Calculations on an In atom (bonded to 3 C, and to 3 Cu of the surface) of intact adsorbed InCp on adsorbate-free Cu (111) facet (adsorption density 1.14 nm⁻²) with r2SCAN+rVV10 yield a shortest In-C bond distance of 2.42 Å, a maximum In–C bond length of 2.53 Å, a shortest In–Cu_surf bond distance of 2.61 Å, an In-Cu bond length to surface (max) of 2.64 Å and a height along the surface normal, measured from the adsorbate-free slab's topmost heavy atom of 2.1 Å.